Calculations on rock-salt MnO with PBEsol+DMFT at 600 K with no U on the anions, paramagnetic, at long wavelengths yield a zero-frequency electronic refractive index n(0) within DMFT of 2.03. Experiment gives it a refractive index of 2.16 (manganosite, at 589 nm).

Calculations on monoclinic YTiO3 (#4) (double counting: following, bands: r2scan, kelvin: 600, wavelength: 633) with r²SCAN+DMFT at 600 K with no U on the anions, paramagnetic, at long wavelengths yield a zero-frequency electronic refractive index n(0) within DMFT of 3.23.

Calculations on Ni7GeO12 (R3) (double counting: following, bands: r2scan, kelvin: 600, wavelength: 633) with r²SCAN+DMFT at 600 K with no U on the anions, paramagnetic, at long wavelengths yield a zero-frequency electronic refractive index n(0) within DMFT of 3.73.

Calculations on triclinic Fe5Ti2WO12 (#1) (double counting: following, bands: pbesol, kelvin: 600, wavelength: 633) with PBEsol+DMFT at 600 K with no U on the anions, paramagnetic, at long wavelengths yield a zero-frequency electronic refractive index n(0) within DMFT of 2.38.

With r²SCAN+DMFT at 600 K with no U on the anions, paramagnetic, at long wavelengths, we obtain for Co2AlRh3S8 (R-3m) (double counting: following, bands: r2scan, kelvin: 600, wavelength: 633) a zero-frequency electronic refractive index n(0) within DMFT of 3.66.

With r²SCAN+DMFT at 600 K with no U on the anions, paramagnetic, at long wavelengths, we obtain for LiPtCrO4 (P4122) (double counting: following, bands: r2scan, kelvin: 600, wavelength: 633) a zero-frequency electronic refractive index n(0) within DMFT of 2.39.

Calculations on Co2GaRh3S8 (R-3m) (double counting: following, bands: r2scan, kelvin: 600, wavelength: 633) with r²SCAN+DMFT at 600 K with no U on the anions, paramagnetic, at long wavelengths yield a zero-frequency electronic refractive index n(0) within DMFT of 3.82.

With r²SCAN+DMFT at 600 K with no U on the anions, paramagnetic, at long wavelengths, we obtain for rhombohedral NbV3O6 (#146) (double counting: following, bands: r2scan, kelvin: 600, wavelength: 633) a zero-frequency electronic refractive index n(0) within DMFT of 2.89.

With PBEsol+DMFT at 600 K with no U on the anions, paramagnetic, at long wavelengths, we obtain for rhombohedral MgFe2PdO6 (#146) (double counting: following, bands: pbesol, kelvin: 600, wavelength: 633) a zero-frequency electronic refractive index n(0) within DMFT of 3.21.

Calculations on monoclinic Cu2NiTiO4 (#10) (double counting: following, bands: r2scan, kelvin: 600, wavelength: 633) with r²SCAN+DMFT at 600 K with no U on the anions, paramagnetic, at long wavelengths yield a zero-frequency electronic refractive index n(0) within DMFT of 2.63.

With PBEsol+DMFT at 600 K with no U on the anions, paramagnetic, at long wavelengths, we obtain for monoclinic Fe2WO5 (#9) (double counting: following, bands: pbesol, kelvin: 600, wavelength: 633) a zero-frequency electronic refractive index n(0) within DMFT of 2.43.

With r²SCAN+DMFT at 600 K with no U on the anions, paramagnetic, at long wavelengths, we obtain for double perovskite La2NiMnO6 (#14) (double counting: following, bands: r2scan, kelvin: 600, wavelength: 633) a zero-frequency electronic refractive index n(0) within DMFT of 2.35.

Calculations on tetragonal perovskite PbVO3 (double counting: following, bands: r2scan, kelvin: 600, wavelength: 633) with r²SCAN+DMFT at 600 K with no U on the anions, paramagnetic, at long wavelengths yield a zero-frequency electronic refractive index n(0) within DMFT of 2.59.

With r²SCAN+DMFT at 600 K with no U on the anions, paramagnetic, at long wavelengths, we obtain for Ni2CrVO6 (R3) (double counting: following, bands: r2scan, kelvin: 600, wavelength: 633) a zero-frequency electronic refractive index n(0) within DMFT of 2.51.

With PBEsol+DMFT at 600 K with no U on the anions, paramagnetic, at long wavelengths, we obtain for tetragonal Mn2PtO6 (#136) (double counting: following, bands: pbesol, kelvin: 600, wavelength: 633) a zero-frequency electronic refractive index n(0) within DMFT of 3.23.

With PBEsol+DMFT at 600 K with no U on the anions, paramagnetic, at long wavelengths, we obtain for triclinic FeVO4 (P-1) a zero-frequency electronic refractive index n(0) within DMFT of 2.21.

Calculations on FeAuO2 (R-3m) (u: 5.0, double counting: following, bands: pbesol, kelvin: 600, wavelength: 633) with PBEsol+DMFT at 600 K with U = 5 eV and no U on the anions, paramagnetic, at long wavelengths yield a zero-frequency electronic refractive index n(0) within DMFT of 2.96.

With PBEsol+DMFT at 600 K with no U on the anions, paramagnetic, at long wavelengths, we obtain for Pr2Fe2O3S2 (I4/mmm) a zero-frequency electronic refractive index n(0) within DMFT of 2.52.

Calculations on NbMoO4 (P-421m) (double counting: following, bands: r2scan, kelvin: 600, wavelength: 633) with r²SCAN+DMFT at 600 K with no U on the anions, paramagnetic, at long wavelengths yield a zero-frequency electronic refractive index n(0) within DMFT of 2.95.

Calculations on orthorhombic MnFe2O5 (#58) with PBEsol+DMFT at 600 K with no U on the anions, paramagnetic, at long wavelengths yield a zero-frequency electronic refractive index n(0) within DMFT of 2.27.

With r²SCAN+DMFT at 600 K with no U on the anions, paramagnetic, at long wavelengths, we obtain for tetragonal WMo2O6 (#136) (double counting: following, bands: r2scan, kelvin: 600, wavelength: 633) a zero-frequency electronic refractive index n(0) within DMFT of 3.87.